crystal  case  functional  remark  lowest-magnitude ⁵⁵Mn principal HFCC A_ii [MHz]  ⁵⁵Mn A-tensor principal component (middle by magnitude) [MHz]  ⁵⁵Mn hyperfine matrix eigenvalue with the largest absolute value [MHz]  contact hyperfine coupling of manganese-55 arising from core spin polarization [MHz]
GaN  gallium-site manganese paired with nitrogen-site arsenic, charge +1, spin 3/2, about Cs symmetry, nucleus: Mn with 3 N at 1.89 to 1.90 Å and 1 As at 2.28 Å, part of the defect and with the most spin  HSE06  transition-metal guests' couplings missed their lab check; the orbital term is left out, and may be large  -57.4  -59.7  -80.6  -264